Crystal & Case & Functional & Remark & Distance from Cd to C (the 3 nearest C) [Å] & Distance from Cd to C (the 4th nearest C) [Å] \\
\hline
4H-SiC & Cd replacing Si, 4H polytype, hexagonal silicon site, q = +1, 3 unpaired spins & DFT (PBEsol) & its small supercell probably lowers the symmetry; from a small supercell, whose images affect the defect strongly & 2.15 & 2.16 \\